Computed values

Formula & Symmetry & Case & Method & Remark & Axial hyperfine parameter b of ⁹¹Zr (defined by A∥ = a + 2b) [MHz] \\
\hline
monoclinic ZrO2 & P21/c & Cl on O's site next to a vacancy of O, charge +2, spin 1/2, on the O site with 3 Zr at a mean 2.09 Å and the O site with 3 Zr at a mean 2.09 Å, about C1 symmetry, nucleus: Zr with 6 O at 2.05 to 2.27 Å, with the most spin & PBEsol on HSE06 geometries & hardly checked against measurements for such a metal; the orbital term is left out, and may be large; the isotropic part lacks core polarization & -12.5 \\
ordered Hf₀.₅Zr₀.₅O₂ & No. 7 & Sc_Hf-Si_Hf pair, polar orthorhombic phase, Hf and Zr in alternate (001) planes, charge 0, spin 1/2, about C1 symmetry, nucleus: Zr with 7 O at 2.01 to 2.50 Å, 2.5 Å from the atom with the most spin & r2SCAN on HSE06 geometries & a lower, rearranged state exists; the isotropic part lacks core polarization; in a test radical the isotropic part was over 25% off the all-electron value & -0.33 \\